Q: What does r2SCAN+SOC give for WRu5N3 in P3m1?
A: The formation energy is 0.38 eV per atom.